Calculated properties

Crystal & Symmetry & Case & Theory & Remark & Result \\
\hline
amorphous Ga-Zn oxide (Ga:Zn = 2:1) & - & O atom (bonded to 3 Ga at 1.81 to 1.92 Å), defect-free, quenched sample 7 & r2SCAN with semicore states & such values missed their lab check; a learned potential made the glass & oxygen-17 quadrupolar coupling C_Q 5.32 MHz \\
product complex of the gas-phase ligand exchange Ir(hfac)(CO)2 + SiH2Cl2 → IrCl(CO)2 + SiH2ClOC(CF3)(CHC(CF3)(O)) & - & singlet; hfac: hexafluoroacetylacetonate & ωB97M-V//ωB97X-D3(BJ) & not checked against measurements & enthalpy change from the free reactants at 298 K 8.2 kJ/mol \\
Pca2_1 ZrO2 (001) slab in vacuum (6 cation layers) & - & polar c axis, 1×2 cell, 2 OH⁻ on the P+ face and 2 H⁺ on the P− face, 1 Ca_Zr + 1 V_O per 53 Å² cell, Ca in the outermost cation layer of the P+ face & one-shot HSE06 on r2SCAN+rVV10 orbitals and geometries & not checked against measurements; the doped film is only metastable; sensitive to the arrangement of H; the k-mesh can miss a band edge & ionization potential of the positively poled surface 7.99 eV; IP on the negative side of the polarization 6.23 eV; depth of the conduction band minimum below the vacuum level of the positive polar face 3.05 eV; Eea (negatively polarised face) 1.30 eV; calculated Eg (counting any surface states) 4.93 eV \\
uncovered (111) face of CoSi2 with a terminal silicon–cobalt–silicon trilayer & - & surface Co atom (bonded to 7 Si, and to Br and Ti of the adsorbate; 0.3 Å below the adsorbate-free surface's top heavy atom) beside reacted TiBr4 (split into Br3Ti (on Co and Si) and Br (on Co and Si)), adsorbed at a surface density of 0.91 × 10¹⁴ per cm² & RPBE ΔSCF on r2SCAN+rVV10 geometries & its lab check passed, but had no case like this; other products may be lower & Co 2p3/2 BE shift from the substrate signal -0.12 eV \\
a shorted capacitor of polar (Pca21) HfO2 (001) between Ti-ended TiN(111) electrodes & - & 8 cation planes thick, rock-salt TiN strained to fit the film, abrupt single-domain model, polarization counted from cubic fluorite, with 1/2 O added and 1/2 H added for each outermost cation at its top interface, polarized away from the top interface & TASK on r2SCAN+rVV10 geometries & not checked against measurements & top-contact Schottky barrier for electrons minus that of the stoichiometric contact -0.03 eV \\
protonolysis reaction ReCl5 + (CH3)2NNH2 → Re(CH3N(CH3)NH)Cl4 + HCl in the gas phase & - & - & PW6B95-D3(BJ)//ωB97X-D3(BJ) & the same calculation in ωB97M-V missed its lab check on transition metals' reaction enthalpies; strong spin-orbit coupling is left out & 298 K reaction enthalpy -71.5 kJ/mol \\
protonolysis reaction RhF6 + HN(CH3)2 → Rh(N(CH3)2)F5 + HF in the gas phase & - & - & PW6B95-D3(BJ)//ωB97X-D3(BJ) & the same calculation in ωB97M-V missed its lab check on transition metals' reaction enthalpies; spin-contaminated & 298 K reaction enthalpy -284.0 kJ/mol \\
lutetium-doped ZrO2 in the polar Pca2_1 phase, Lu on 6.25% of cation sites with compensating V_O on 1.56% of O sites & - & (001) layer under equibiaxial strain of +2%, one Zr30Lu2O63 special quasi-random cell, domain-wall-free switching with interchange of spacer and polar sublayers & HSE06 on r2SCAN+rVV10 geometries & - & calculated Eg (at the transition state) 4.98 eV \\
SiH2Cl2 adsorbed on GaN(10-10), with one F on each top Ga and one H on each top N & - & coverage 1.01 per nm², intact & r2SCAN+rVV10 & at best metastable, as a reacted form is lower in r2SCAN+rVV10 & minimum non-bonding separation of adsorbate Cl from surface H 2.73 Å; largest Si-Cl bond length change, adsorbed minus free molecule 0.009 Å; largest Si-H bond length change, adsorbed minus free molecule -0.006 Å \\
single ruthenium adatom at the B-type step edge, with its triangular microfacet, on rhenium (0001) & - & - & RPBE & - & relative energy of the lower-edge step site (terrace = 0) -0.549 eV \\
first transition state in the aqueous oxidation of the Si-Si bond of SiH(OH)-SiH2 in the ring SiH(OH)(SiH2)3 (a cluster model of amorphous silicon) by H2O2 & - & 3 further explicit waters, etchant at 1 mol/L, multistep oxidation; at this point: Si-O forms and H transfer & B3LYP-D4/C-PCM & - & distance between the central Si and the leaving Si 2.381 Å; magnitude of the unstable-mode frequency 511 cm⁻¹; Si-O distance (forming bond) 1.964 Å; angle of the bond being formed to the leaving-group bond 89 ° \\
amorphous gallium zinc oxide with an atomic Ga:Zn ratio of 1:2 & - & O atom (neighbours Ga at 1.89 Å (which has 3 O), Ga at 1.89 Å (5 O), Zn at 1.96 Å (4 O); 3.18 Å from the defect) at an O vacancy (charge 0; the missing O was bonded to 2 Ga and 1 Zn; nearest metals Zn at 1.5 Å, Ga at 1.9 Å, Ga at 2.4 Å, Ga at 2.9 Å and Zn at 3.2 Å), broadening of 1 eV, energy axis shifted so the ZnO peak matches experiment & r2SCAN with a full core hole & not checked against measurements; a learned potential made the glass; includes a lasting rearrangement of the glass & O K-edge σ_abs at peak 1 of 3 0.99 Mb; oxygen K-edge photoabsorption cross section at peak 2 of 3 1.00 Mb; peak absorption cross section σ_peak at the oxygen K edge (3rd peak out of 3) 0.45 Mb \\
O2 Si1 & P42/mnm & rutile-type, pulled along [001] with all other stress components at zero & r2SCAN & past the first instability in r2SCAN; on a coarse k-mesh that may miss the band edges & band-gap energy at the highest point of the r2SCAN stress–strain curve 3.96 eV \\
m-ZrO2 & - & strontium–chlorine complex (Sr_Zr–Cl_O), charge -1, on the O site with 3 Zr at 2.05 to 2.16 Å, atom: Sr with 6 O at 2.29 to 2.51 Å and 1 Cl at 2.75 Å, part of the defect & r2SCAN ΔSCF & such values missed their lab check, which had only other elements & Sr 3d XPS chemical shift vs. Sr on the Zr site (q = -2) 0.51 eV; initial-state Sr 3d binding-energy shift with respect to the Sr_Zr defect with charge -2 0.52 eV; core-hole screening contribution to the Sr 3d binding-energy shift with respect to substitutional Sr_Zr with charge -2 -0.01 eV \\
amorphous indium zinc oxide with an atomic In:Zn ratio of 1:1 & - & O atom (bonded to 3 In and 1 Zn; 3.13 Å from the defect) at an O vacancy with one H 4.1 Å away (charge -1; as H on metal; the missing O was bonded to 2 In and 2 Zn; the metals nearest to the vacant site are Zn at 1.6 Å, In at 1.8 Å, In at 2.5 Å, In at 3.1 Å and Zn at 3.3 Å) & LAK on r2SCAN geometries & such values missed their lab check; a learned potential made the glass; metals trap two of the electrons, and in HSE06 such forms are almost never as stable as charge +1 & oxygen-17 quadrupolar coupling C_Q -3.75 MHz \\
hexagonal La2O3 & - & germanium–fluorine complex (Ge_La–F_O), charge +2, on the O site with 6 La at 2.73 Å, atom: F with 5 La at 2.54 to 2.88 Å and 6 O at 2.94 to 3.22 Å, part of the defect & PBEsol ΔSCF on r2SCAN geometries & such values missed their lab check, which had only other elements & F 1s XPS chemical shift vs. F on the O site (q = +1) -0.25 eV \\